We ran G0W0@ωB97X-D3(BJ)//ωB97X-D3(BJ) on gaseous Ru(iPrCp) (name: (isopropylcyclopentadienyl)ruthenium) (remark: not checked against measurements) and found that its negative of the energy of occupied level 13 relative to vacuum, counted from the highest, degenerate levels grouped is 12.8 eV, its negative of the energy of occupied level 14 relative to vacuum, counted from the highest, degenerate levels grouped is 13.1 eV, its negative of the energy of occupied level 15 relative to vacuum, counted from the highest, degenerate levels grouped is 13.6 eV, its negative of the energy of occupied level 16 relative to vacuum, counted from the highest, degenerate levels grouped is 13.8 eV, its negative of the energy of occupied level 17 relative to vacuum, counted from the highest, degenerate levels grouped is 14.3 eV and its negative of the energy of occupied level 18 relative to vacuum, counted from the highest, degenerate levels grouped is 14.6 eV.

When gaseous B(NH2)(NHtBu)2 (name: aminobis(tert-butylamino)borane) is calculated with G0W0@ωB97X-D3(BJ)//ωB97X-D3(BJ), the negative of the energy of occupied level 13 relative to vacuum, counted from the highest, degenerate levels grouped is 15.2 eV, the negative of the energy of occupied level 14 relative to vacuum, counted from the highest, degenerate levels grouped is 15.4 eV, the negative of the energy of occupied level 15 relative to vacuum, counted from the highest, degenerate levels grouped is 16.2 eV, the negative of the energy of occupied level 16 relative to vacuum, counted from the highest, degenerate levels grouped is 16.8 eV, the negative of the energy of occupied level 17 relative to vacuum, counted from the highest, degenerate levels grouped is 17.3 eV and the negative of the energy of occupied level 18 relative to vacuum, counted from the highest, degenerate levels grouped is 18.6 eV.

When gaseous Ru(CO)4(CNMe) (name: tetracarbonyl(methyl isocyanide)ruthenium) is calculated with G0W0@ωB97X-D3(BJ)//ωB97X-D3(BJ) (remark: not checked against measurements), the negative of the energy of occupied level 13 relative to vacuum, counted from the highest, degenerate levels grouped is 19.0 eV, the negative of the energy of occupied level 14 relative to vacuum, counted from the highest, degenerate levels grouped is 25.6 eV, the negative of the energy of occupied level 15 relative to vacuum, counted from the highest, degenerate levels grouped is 30.6 eV and the negative of the energy of occupied level 16 relative to vacuum, counted from the highest, degenerate levels grouped is 34.2 eV.

We ran G0W0@ωB97X-D3(BJ)//ωB97X-D3(BJ) on gaseous IrF2Cl (name: chlorodifluoroiridium) (remark: not checked against measurements) and found that its negative of the energy of occupied level 13 relative to vacuum, counted from the highest, degenerate levels grouped is 15.0 eV, its negative of the energy of occupied level 14 relative to vacuum, counted from the highest, degenerate levels grouped is 15.1 eV, its negative of the energy of occupied level 15 relative to vacuum, counted from the highest, degenerate levels grouped is 15.7 eV, its negative of the energy of occupied level 16 relative to vacuum, counted from the highest, degenerate levels grouped is 15.8 eV, its negative of the energy of occupied level 17 relative to vacuum, counted from the highest, degenerate levels grouped is 16.2 eV and its negative of the energy of occupied level 18 relative to vacuum, counted from the highest, degenerate levels grouped is 16.9 eV.

When gaseous SiCl3(dmp) (name: trichloro(3-dimethylaminopropyl)silane) is calculated with G0W0@ωB97X-D3(BJ)//ωB97X-D3(BJ), the negative of the energy of occupied level 13 relative to vacuum, counted from the highest, degenerate levels grouped is 15.4 eV, the negative of the energy of occupied level 14 relative to vacuum, counted from the highest, degenerate levels grouped is 15.8 eV, the negative of the energy of occupied level 15 relative to vacuum, counted from the highest, degenerate levels grouped is 16.6 eV, the negative of the energy of occupied level 16 relative to vacuum, counted from the highest, degenerate levels grouped is 16.6 eV, the negative of the energy of occupied level 17 relative to vacuum, counted from the highest, degenerate levels grouped is 17.2 eV and the negative of the energy of occupied level 18 relative to vacuum, counted from the highest, degenerate levels grouped is 19.3 eV.

We ran G0W0@ωB97X-D3(BJ)//ωB97X-D3(BJ) on gaseous LaCl3(NHMe2) (name: trichloro(dimethylamine)lanthanum) (remark: not checked against measurements) and found that its negative of the energy of occupied level 13 relative to vacuum, counted from the highest, degenerate levels grouped is 22.8 eV, its negative of the energy of occupied level 14 relative to vacuum, counted from the highest, degenerate levels grouped is 23.3 eV, its negative of the energy of occupied level 15 relative to vacuum, counted from the highest, degenerate levels grouped is 24.4 eV, its negative of the energy of occupied level 16 relative to vacuum, counted from the highest, degenerate levels grouped is 26.3 eV, its negative of the energy of occupied level 17 relative to vacuum, counted from the highest, degenerate levels grouped is 26.7 eV and its negative of the energy of occupied level 18 relative to vacuum, counted from the highest, degenerate levels grouped is 30.1 eV.

When gaseous WO2Et2 (name: diethyldioxotungsten) is calculated with G0W0@ωB97X-D3(BJ)//ωB97X-D3(BJ) (remark: not checked against measurements), the negative of the energy of occupied level 13 relative to vacuum, counted from the highest, degenerate levels grouped is 16.2 eV, the negative of the energy of occupied level 14 relative to vacuum, counted from the highest, degenerate levels grouped is 20.7 eV, the negative of the energy of occupied level 15 relative to vacuum, counted from the highest, degenerate levels grouped is 24.5 eV and the negative of the energy of occupied level 16 relative to vacuum, counted from the highest, degenerate levels grouped is 27.7 eV.

We ran G0W0@ωB97X-D3(BJ)//ωB97X-D3(BJ) on gaseous RhF3 (name: rhodium trifluoride) (remark: not checked against measurements) and found that its negative of the energy of occupied level 13 relative to vacuum, counted from the highest, degenerate levels grouped is 17.3 eV, its negative of the energy of occupied level 14 relative to vacuum, counted from the highest, degenerate levels grouped is 18.0 eV, its negative of the energy of occupied level 15 relative to vacuum, counted from the highest, degenerate levels grouped is 18.0 eV, its negative of the energy of occupied level 16 relative to vacuum, counted from the highest, degenerate levels grouped is 18.4 eV, its negative of the energy of occupied level 17 relative to vacuum, counted from the highest, degenerate levels grouped is 35.8 eV and its negative of the energy of occupied level 18 relative to vacuum, counted from the highest, degenerate levels grouped is 36.8 eV.

We ran G0W0@ωB97X-D3(BJ)//ωB97X-D3(BJ) on gaseous SnMeCl2 (name: dichloro(methyl)tin) (remark: not checked against measurements) and found that its negative of the energy of occupied level 13 relative to vacuum, counted from the highest, degenerate levels grouped is 24.9 eV.

We ran G0W0@ωB97X-D3(BJ)//ωB97X-D3(BJ) on gaseous GeH3(OtBu) (name: (tert-butoxy)germane) (remark: not checked against measurements) and found that its negative of the energy of occupied level 13 relative to vacuum, counted from the highest, degenerate levels grouped is 22.5 eV, its negative of the energy of occupied level 14 relative to vacuum, counted from the highest, degenerate levels grouped is 24.9 eV and its negative of the energy of occupied level 15 relative to vacuum, counted from the highest, degenerate levels grouped is 30.3 eV.

When gaseous MoF2(OH) (name: difluoro(hydroxo)molybdenum) is calculated with G0W0@ωB97X-D3(BJ)//ωB97X-D3(BJ) (remark: not checked against measurements), the negative of the energy of occupied level 13 relative to vacuum, counted from the highest, degenerate levels grouped is 31.3 eV and the negative of the energy of occupied level 14 relative to vacuum, counted from the highest, degenerate levels grouped is 35.6 eV.

When gaseous MoO(OH)2 (name: dihydroxooxomolybdenum) is calculated with G0W0@ωB97X-D3(BJ)//ωB97X-D3(BJ) (remark: not checked against measurements; a ground state's spin is unsure), the negative of the energy of occupied level 13 relative to vacuum, counted from the highest, degenerate levels grouped is 28.1 eV and the negative of the energy of occupied level 14 relative to vacuum, counted from the highest, degenerate levels grouped is 30.5 eV.

We ran G0W0@ωB97X-D3(BJ)//ωB97X-D3(BJ) on gaseous MoFCl5 (name: pentachlorofluoromolybdenum) (remark: not checked against measurements) and found that its negative of the energy of occupied level 13 relative to vacuum, counted from the highest, degenerate levels grouped is 25.3 eV, its negative of the energy of occupied level 14 relative to vacuum, counted from the highest, degenerate levels grouped is 25.9 eV and its negative of the energy of occupied level 15 relative to vacuum, counted from the highest, degenerate levels grouped is 36.1 eV.

When gaseous NbCl5(AsH3) (name: (arsine)pentachloroniobium) is calculated with G0W0@ωB97X-D3(BJ)//ωB97X-D3(BJ) (remark: not checked against measurements), the negative of the energy of occupied level 13 relative to vacuum, counted from the highest, degenerate levels grouped is 25.2 eV.

We ran G0W0@ωB97X-D3(BJ)//ωB97X-D3(BJ) on gaseous tBuNHNH2 (name: tert-butylhydrazine) and found that its negative of the energy of occupied level 13 relative to vacuum, counted from the highest, degenerate levels grouped is 18.3 eV.

When gaseous BCl2(StBu) (name: (tert-butanethiolato)dichloroborane) is calculated with G0W0@ωB97X-D3(BJ)//ωB97X-D3(BJ), the negative of the energy of occupied level 13 relative to vacuum, counted from the highest, degenerate levels grouped is 18.6 eV.

We ran G0W0@ωB97X-D3(BJ)//ωB97X-D3(BJ) on gaseous CoOBr2 (name: dibromooxocobalt) (remark: not checked against measurements) and found that its negative of the energy of occupied level 13 relative to vacuum, counted from the highest, degenerate levels grouped is 13.6 eV, its negative of the energy of occupied level 14 relative to vacuum, counted from the highest, degenerate levels grouped is 13.8 eV, its negative of the energy of occupied level 15 relative to vacuum, counted from the highest, degenerate levels grouped is 14.7 eV, its negative of the energy of occupied level 16 relative to vacuum, counted from the highest, degenerate levels grouped is 14.9 eV, its negative of the energy of occupied level 17 relative to vacuum, counted from the highest, degenerate levels grouped is 15.0 eV and its negative of the energy of occupied level 18 relative to vacuum, counted from the highest, degenerate levels grouped is 16.0 eV.

We ran G0W0@ωB97X-D3(BJ)//ωB97X-D3(BJ) on gaseous Sc(NH2)(OiPr)2 (name: amidodiisopropoxoscandium) (remark: not checked against measurements) and found that its negative of the energy of occupied level 13 relative to vacuum, counted from the highest, degenerate levels grouped is 22.4 eV, its negative of the energy of occupied level 14 relative to vacuum, counted from the highest, degenerate levels grouped is 24.1 eV, its negative of the energy of occupied level 15 relative to vacuum, counted from the highest, degenerate levels grouped is 24.9 eV, its negative of the energy of occupied level 16 relative to vacuum, counted from the highest, degenerate levels grouped is 29.5 eV and its negative of the energy of occupied level 17 relative to vacuum, counted from the highest, degenerate levels grouped is 38.3 eV.

When gaseous mmp (name: 1-methoxy-2-methyl-2-propoxyl radical) is calculated with G0W0@ωB97X-D3(BJ)//ωB97X-D3(BJ) (remark: not checked against measurements), the negative of the energy of occupied level 13 relative to vacuum, counted from the highest, degenerate levels grouped is 14.1 eV, the negative of the energy of occupied level 14 relative to vacuum, counted from the highest, degenerate levels grouped is 14.8 eV, the negative of the energy of occupied level 15 relative to vacuum, counted from the highest, degenerate levels grouped is 15.0 eV, the negative of the energy of occupied level 16 relative to vacuum, counted from the highest, degenerate levels grouped is 15.0 eV, the negative of the energy of occupied level 17 relative to vacuum, counted from the highest, degenerate levels grouped is 15.5 eV and the negative of the energy of occupied level 18 relative to vacuum, counted from the highest, degenerate levels grouped is 16.3 eV.

We ran G0W0@ωB97X-D3(BJ)//ωB97X-D3(BJ) on gaseous AlMe(OtBu) (name: (tert-butoxo)(methyl)aluminium) (remark: not checked against measurements) and found that its negative of the energy of occupied level 13 relative to vacuum, counted from the highest, degenerate levels grouped is 18.6 eV, its negative of the energy of occupied level 14 relative to vacuum, counted from the highest, degenerate levels grouped is 21.9 eV, its negative of the energy of occupied level 15 relative to vacuum, counted from the highest, degenerate levels grouped is 22.4 eV, its negative of the energy of occupied level 16 relative to vacuum, counted from the highest, degenerate levels grouped is 24.8 eV and its negative of the energy of occupied level 17 relative to vacuum, counted from the highest, degenerate levels grouped is 30.1 eV.